Computed values

* melt-quenched amorphous Hf<sub>0.55</sub>La<sub>0.39</sub>Ti<sub>0.06</sub>O<sub>1.805</sub>: r2SCAN with HSE06's shift (remark: a learned potential made the glass) calculated Tauc-plot optical bandgap 5.024 eV, refractive index at 633 nm 2.061
* amorphous In2O3, La on In's site, mean over sites: HSE06 (remark: this method missed its lab check; a learned potential made the glass; often inside a band) E<sub>vert</sub>(+1→0) referenced to the valence band maximum 2.10 eV, vertical (Franck–Condon) +1 → 0 transition level below the CBM 0.06 eV
* melt-quenched amorphous Si–N–O (40 at.% Si, 40 at.% N and 20 at.% O), tungsten replacing silicon, site-to-site average: HSE06 (remark: this method missed its lab check in oxides; a learned potential made the glass) E<sub>vert</sub>(+2→+1) referenced to the valence band maximum 1.38 eV, vertical (Franck–Condon) +2 → +1 transition level below the CBM 3.31 eV, E<sub>vert</sub>(+1→0) referenced to the valence band maximum 2.72 eV, vertical (Franck–Condon) +1 → 0 transition level below the CBM 1.96 eV, E<sub>vert</sub>(0→+1) referenced to the valence band maximum 0.91 eV, vertical (Franck–Condon) 0 → +1 transition level below the CBM 3.78 eV
* melt-quenched amorphous Al–O (40 at.% Al and 60 at.% O), indium replacing aluminum: HSE06 (remark: this method failed its lab check; a learned potential made the glass; the carrier often lies away from the defect) standard deviation over sites of the +1/0 transition level above the valence band edge 0.28 eV
* melt-quenched amorphous La<sub>0.4</sub>Al<sub>0.38</sub>Ge<sub>0.22</sub>O<sub>1.61</sub>: r2SCAN+rVV10 (remark: a learned potential made the glass) average Born dynamical charge of aluminum 2.68 e, average Born dynamical charge of germanium 3.23 e, average Born dynamical charge of lanthanum 4.01 e, average Born dynamical charge of oxygen -2.07 e
* melt-quenched amorphous Ti<sub>0.3</sub>Nb<sub>0.27</sub>Zr<sub>0.24</sub>Si<sub>0.19</sub>O<sub>2.135</sub>: r2SCAN+rVV10 (remark: a learned potential made the glass) harmonic specific heat at 500 K 0.669 J/g·K, harmonic specific heat at 600 K 0.697 J/g·K
* melt-quenched amorphous In<sub>0.08</sub>Se<sub>0.61</sub>S<sub>0.31</sub>: r2SCAN+rVV10 (remark: a learned potential made the glass) harmonic specific heat at 100 K 0.247 J/g·K, harmonic specific heat at 150 K 0.295 J/g·K, harmonic specific heat at 200 K 0.322 J/g·K, harmonic specific heat at 250 K 0.337 J/g·K, harmonic specific heat at 300 K 0.346 J/g·K, harmonic specific heat at 400 K 0.356 J/g·K
* melt-quenched amorphous In<sub>0.55</sub>Zn<sub>0.39</sub>Ga<sub>0.06</sub>O<sub>1.31</sub>: r2SCAN+rVV10 (remark: a learned potential made the glass) mass density ρ<sub>m</sub> 6.30 g/cc